Calculated properties

| compound | system | functional | remark | energy change on incorporation (negative if favorable) [eV] |
|---|---|---|---|---|
| AlAs(110) clean surface | reaction N (adatom) + As (top layer) → N (top layer) + As (adatom) (incorporation of an adatom), 1.36 nm² cell | HSE06-D3(BJ)//r2SCAN+rVV10 | not checked against measurements; includes a rearrangement of the surface | -1.41 |